DFT results

| compound | space group | system | method | result |
|---|---|---|---|---|
| Ag5Cu3 | P2/m | under biaxial strain of +0.8% in the (001) plane | EAM (force field) | energy relative to the unstrained cell 0.732 meV/atom; mean in-plane stress, positive in tension 0.931 GPa |
| BaSrGeAs2 | P21 | under biaxial strain of +1.5% in the (001) plane | MACE-MPA-0 (machine-learned potential) | energy relative to the unstrained cell 3.091 meV/atom; mean in-plane stress, positive in tension 1.065 GPa |
| Pb3SnSeTe2S | Pmm2 | under biaxial strain of -0.8% in the (001) plane | PET-OMAD-S (machine-learned potential) | energy relative to the unstrained cell 1.031 meV/atom; mean in-plane stress, positive in tension -0.693 GPa |
| SrZnBiF | P4/nmm | (001)-plane biaxial strain: +1.5%, cell clamped out of plane | Hartree-Fock | energy relative to the unstrained cell 4.287 meV/atom; mean in-plane stress, positive in tension 1.679 GPa |
| laitakarite (Bi4Se3) | R-3m | +1% biaxial strain in the (10-10) plane | rVV10 | energy relative to the unstrained cell 0.903 meV/atom; mean in-plane stress, positive in tension 0.466 GPa |
| Cd3Zn5Se4Te4 | R3m | -2.25% uniaxial strain along [0001], other dimensions held | PBEsol | energy relative to the unstrained cell 4.520 meV/atom; uniaxial stress, positive in tension -2.193 GPa |
| YAuO2 | P63/mmc | -1.5% [11-20] uniaxial strain | PET-OMAD-S+D3(BJ) (machine-learned potential) | energy relative to the unstrained cell 1.798 meV/atom; uniaxial stress, positive in tension -2.366 GPa |
| InVO4 | Cmcm | +1% biaxial strain in the (001) plane | PET-MAD-S 1.6 (machine-learned potential) | energy relative to the unstrained cell 1.514 meV/atom; mean in-plane stress, positive in tension 1.770 GPa |